Simulation summary

## CaTi₃O₇ (Pnma)
r2SCAN+rVV10 results
maximum Brillouin figure of merit n⁷p²/(ρv): 881.3 10⁻⁹ m² s/kg
dn_avg/dP: 47.84 10⁻³ per GPa
highest photoelastic stress coefficient: 21.8 per TPa

## Cu(NH₃)₂(C₂N₃)₂ (P2₁/c)
PBEsol+U results
remark: relaxed again to an a axis 7% longer than its try's
maximum Brillouin figure of merit n⁷p²/(ρv): 3086.7 10⁻⁹ m² s/kg
dn_avg/dP: 95.97 10⁻³ per GPa